Task: estimate the GGA-PBE result for ordered Sn0.5Ge0.25Si0.25 in Pm, monoclinic (-1% strain applied along the [001] axis).
Answer: longest Ge bond length in the first coordination shell 2.726 Å and mean strain normal to the load axis 0.189 %

Task: estimate the GGA-PBE result for V4Au5 in I4/mmm, tetragonal.
Answer: density of states within about 0.2 eV of the Fermi energy 0.800 states/eV per atom

Q: What does rev-vdW-DF2 give for SnSTe in R3m, rhombohedral (at a pressure of 2 GPa)?
A: The density of states within about 0.2 eV of the Fermi energy is 0.632 states/eV per atom and the average Fermi velocity is 6.368 10⁵ m/s.

Q: What does GGA-PBEsol give for Cd3MnTe4 in Pmm2, orthorhombic?
A: The m_e* is 0.13 m_e.

Task: estimate the PBEsol+D3(BJ) result for As2AlB3N6 in P3m1, trigonal (at a pressure of 4 GPa).
Answer: density of states within about 0.4 eV of the Fermi energy 0.188 states/eV per atom

Task: estimate the GGA-PBE result for ZrSi2O6 in C2, monoclinic (+2% axial strain along [100] at fixed cross-section).
Answer: strain energy per atom 1.569 meV/atom and uniaxial stress σ (positive in tension) 1.941 GPa

Task: estimate the GGA-PBEsol result for HfWAl in P-6m2, hexagonal.
Answer: DOS at the Fermi level 0.413 states/eV per atom and average Fermi velocity 6.150 10⁵ m/s

Q: What does GGA-PBE give for La4PbSb2 in I-42d (+1.6% biaxial strain in the (001) plane)?
A: The strain energy per atom is 5.166 meV/atom and the mean in-plane stress (negative in compression) is 1.454 GPa.